Computed values

We ran HSE12 on MgBi2O6 (space group Cmmm, No. 65) (remark: doubtful: it includes the strain energy of another functional's geometry) and found that its total energy with respect to the P42/mnm-ordered phase is 59.92 meV atom⁻¹.
We ran LAK on MgIr2O6 (space group P-421m, No. 113) (remark: doubtful: it includes the strain energy of another functional's geometry) and found that its total energy with respect to the P42/mnm-ordered phase is 73.16 meV atom⁻¹.